The 119Sn nuclear gamma resonance (NGR) spectrum of Mg-Au-Sn compound Mg3Au4Sn (space group Im-3m) was studied in r²SCAN, where its Sn Mössbauer isomer shift with respect to CaSnO3 or SnO2 equals 2.00 mm/s and its tin quadrupole splitting Δ equals 0.00 mm/s.
Within r²SCAN+rVV10, URbH2Br8 (space group P-1) is found to have a μ_U of 1.19 μ_B.
Within r²SCAN, Zr2TiO6 (space group P42/mnm) is found to have a magnitude of CQ(Ti) of 13.2 MHz and a highest nuclear quadrupole resonance frequency of titanium of 2.84 MHz.
Within r²SCAN+rVV10, the rubidium titanium selenide Rb3TiSe3 (space group C2/m) is found to have a m*_DOS (electrons) of 1.4 m0, an effective DOS Nc (T = 300 K) of 4e+19 cm^-3, a gap to the next-higher conduction band in the same spin channel of 0.03 eV, an effective mass of a hole (m*h) of 29 m0, a mh* (DOS) of 15 m0 and an effective DOS Nv (T = 300 K) of 1.5e+21 cm^-3.
Within r²SCAN+U+rVV10, the potassium nickel cobalt chloride KNiCoCl6 (space group P312) is found to have an average volume per atom of 24.3 Å³ per atom.
TlYSe2O8 (space group C2/m) was studied in r²SCAN shifted to the HSE06 gap, where its refractive index n along [010] at λ = 589 nm equals 1.72, its refractive index nearly perpendicular to (100) at a wavelength of 589 nm equals 1.72 and its refractive index n for 589 nm light polarised at 7° to the c axis equals 1.76.
Within r²SCAN, Mn4Ni4GeSi3 (space group Pm) is found to have a Mn 3d partial density of states at the Fermi level per eV per Mn atom of 0.41, a Ni 3d partial density of states at the Fermi level per eV per Ni atom of 0.22, a Ge 4s partial density of states at the Fermi level per eV per Ge atom of 0.023, a Ge 4p partial density of states at the Fermi level per eV per Ge atom of 0.17 and a Si 3p partial density of states at the Fermi level per eV per Si atom of 0.17.
the rubidium scandium protactinium telluride Rb2Sc2PaTe6 (space group C2/m) was studied in r²SCAN+rVV10 shifted to the HSE06 gap, where its n∞ equals 2.40, its high-frequency dielectric constant equals 5.78, its refractive index n (λ = 589 nm) equals 2.67, its zero-frequency electronic birefringence Δn(0) equals 0.245, its Δn at 589 nm equals 0.448 and its direct optical absorption onset E_onset at 1 μm⁻¹ equals 2.07 eV.